Simulation summary

A (100) surface slab of cobalt distannide (about 13 Å thick, with germanium in place of the outermost tin) was studied in DFT-r2SCAN, where its near-Fermi-level density of states (DOS, window half-width ≈ 0.2 eV) equals 0.588 states/eV per atom.

Within DFT-PBEsol, AuCsSe2S(001) surface (No. 15) (14.1 Å thick film) is found to have an ionization energy of 4.83 eV.

SnPb4SSe4(100) surface (No. 87) (4.8 Å thick film) was studied in DFT (LDA), where its ionization energy equals 4.47 eV.

Within r2SCAN+rVV10, sodium nickel oxide(010) surface (No. 14) (4.5 Å thick film) (remark: doubtful: it includes the strain energy of another functional's geometry) is found to have an E_surf of 1.45 J/m².

Within DFT-r2SCAN, Rh6Ti2B(111) surface (No. 225) (13.5 Å thick film) is found to have a work function φ of 5.21 eV.

Within DFT-r2SCAN, a Ga_Mn^0 center in VGaMn3Se8 (No. 160) (26-atom host supercell) is found to have a near-Fermi-level density of states (DOS, window half-width ≈ 0.4 eV) of 0.349 states/eV per atom, a spin polarisation near the Fermi level of 95.09 %, a total spin moment m_s of the cell of 21.98 μB and a maximum local spin moment of 3.846 μB.

Within DFT-HSE06, Pd3W(100) surface (No. 59) (4.5 Å thick film) is found to have a work function φ of 5.03 eV.

Within DFT (LDA), the (100) surface of Cd2Zn3Se5 (I-4m2) (4.1 Å film) (remark: doubtful: it includes the strain energy of another functional's geometry) is found to have an E_surf of 0.40 J/m².